Calculated properties

Formula & Symmetry & Case & Theory & Largest effective nonlinear optical coefficient d_eff under phase matching at 1064 nm [pm/V] & Phase-matched figure of merit d_eff²/n³ at 1064 nm [pm²/V²] & Powder d_eff (λ = 1064 nm) [pm/V] & Maximum second-order NLO coefficient d with the second harmonic co-polarized with the 1064 nm pump [pm/V] \\
\hline
Cs2LiVO4 & Pmn21 & wavelength: 1064 & at 1064 nm, r2SCAN carried to HSE06's gap by Miller's rule & 0.00 & 0.00 & 2.34 & 3.21 \\
Ca6La6O27B8 & P-62m & wavelength: 1064 & at 1064 nm, r2SCAN carried to HSE06's gap by Miller's rule & 1.77 & 0.53 & 1.54 & 2.24 \\
CaZn(SeCN)4 & P1 & wavelength: 1064 & at 1064 nm, r2SCAN carried to HSE06's gap by Miller's rule & 1.44 & 0.47 & 1.20 & 2.31 \\
Y2C2O10S & Fdd2 & wavelength: 1064 & at 1064 nm, r2SCAN carried to HSE06's gap by Miller's rule & 2.39 & 1.23 & 2.04 & 3.12 \\
ScSbO3 & R3m & wavelength: 1064 & at 1064 nm, r2SCAN carried to HSE06's gap by Miller's rule & 4.11 & 1.91 & 4.62 & 6.08 \\